Crystal, Symmetry, Case, Functional, Remark, Result, lab value
Zr2Mn6B, "Fm-3m, cubic", parallel magnetic moments, AM05, -, largest spin moment on one atom 1.801 μB, -
Cr2CdC, "Cm, monoclinic", moments aligned ↑↑↓, GGA-PBEsol, doubtful, largest spin moment on one atom 0.108 μB, -
Sc2TiVO6, "R3, rhombohedral", -, r2SCAN+rVV10, not the ground state, largest spin moment on one atom 2.078 μB, -
HfVZr3S10, P3m1, -, PBE0-1/3, -, largest spin moment on one atom 1.202 μB, -
γ-manganese sulfide, -, external pressure of 0.5 GPa, r²SCAN, not the ground state, largest spin moment on one atom 4.375 μB, "MnS (wurtzite, P63mc) at ambient pressure: ordered moment = 5 μB (for Mn)"
MnCr2SiSe6, R3, -1% biaxial strain in the (0001) plane, HSE06, -, "largest spin moment on one atom 4.520 μB; energy relative to the unstrained cell 1.951 meV/atom; mean in-plane stress, positive in tension -1.518 GPa", -
manganese carbodiimide, "P63/mmc, hexagonal", -, rMS-RPBEl, not the ground state, largest spin moment on one atom 4.524 μB, -
TiV2NbO8, "P2/m, monoclinic", external pressure of 2.5 GPa, HSE06, -, largest spin moment on one atom 1.489 μB, -
BaCuMnTe3, "P21/m, monoclinic", -, HSE06, -, largest spin moment on one atom 4.236 μB, -
copper(III) fluoride, "C2/m, monoclinic", -, HSE06+D3(BJ), -, largest spin moment on one atom 1.185 μB, -
CmS2, P21/m, -0.8% uniaxial strain along [001], HSE06, -, largest spin moment on one atom 6.768 μB, -
Cs2RbMnO4, "Imm2, orthorhombic", moments aligned ↑↑↓, HSE06, "doubtful: the run may have ended in a false, metastable or unconverged electronic or spin state", largest spin moment on one atom 1.795 μB; energy relative to the parallel start 0.081 meV per Mn atom, -
Ba2CrNbO6, "Fm-3m, cubic", -, DD-r2SCANH, not the ground state, largest spin moment on one atom 2.816 μB, -
TiCo, Pm-3m, "-3.6% uniaxial strain along [111], other dimensions held", WC, doubtful, largest spin moment on one atom 0.681 μB; energy relative to the unstrained cell 6.730 meV/atom, -
RbCuMnTe2, I-4m2, -, SCAN+rVV10, -, largest spin moment on one atom 4.285 μB, -
Cs2RbFe2F7, I4/mmm, -, r²SCAN, -, largest spin moment on one atom 3.680 μB, -